Compound & Case & Method & Remark & Contribution of the assigned motion to the band [%] \\
\hline
α-cristobalite SiO2(101) with 4.9 single silanols per nm² & band of the bend of CH bonded to two C and Hf (mixed with the C-C stretch of CH bonded to two C and Hf; the 4th highest in wavenumber of 6 such; 2 modes per cell) at the reacting site after the step O-Hf(C5H5)(NMe2)2* → O-HfH(C5H5)(NMe2)* + MeN=CH2 (earlier: HfCp(NMe2)3 binds at O-H and loses NMe2 as HNMe2), 1.6 nm² cell & r2SCAN+rVV10 & the product may have lower forms & 60 \\